DFT results

Crystal	Space group	Case	Method	Result
ScBi	Pm-3m	-	DFT-r2SCAN	formation energy -0.47 eV per atom
Ge2H4O2SSe	Pc	at 4 GPa	DFT (LDA)	calculated smallest direct gap 2.607 eV
WCoCu	I4mm	-	DFT-PBEsol	reflectance at 589 nm 55.20 %; refractive index at 589 nm 4.457; refractive index at 193 nm 1.393
Bi2Ge3O9	P63/m	+0.5% biaxial strain in the (0001) plane	DFT-HSE06	calculated smallest direct gap 4.504 eV
CrTaN2	Cm	-	MACE-MPA-0 (machine-learned potential)	elastic Debye temperature 562.9 K
ordered Sn0.4Ge0.3Si0.3	Imm2	-	DFT-r2SCAN	volume 26.5 Å³ per atom
Fe2Mn3Pt2Ni	Pmm2	-	DFT-PBEsol	longest distance from Pt to its first shell of neighbours 2.995 Å
CdHgZn2Te4	Cm	ε_biax = -1% in the (001) plane	DFT-PBEsol	energy relative to the unstrained cell 1.525 meV/atom; mean in-plane stress, positive in tension -0.654 GPa